Computed values

- alpha-trigermanium tetranitride, under biaxial strain of +1% in the (0001) plane, other dimensions fixed: LDA static dielectric constant ε0 9.7; vs measured: Ge3N4 (amorphous): static permittivity = 8 (CVD film)
- perovskite potassium zinc trifluoride (Pm-3m), uniaxial strain ε = +2% along [001]: PBEsol static dielectric constant ε0 10.1; vs measured: unstrained KZnF3 (Pm-3m): static permittivity = 8.85